Computed values

| Formula | Symmetry | Theory | ε2^inter(3 eV) | ε2^inter(5 eV) |
|---|---|---|---|---|
| CoPt3 | C2/m | r2SCAN | 13 | 5.4 |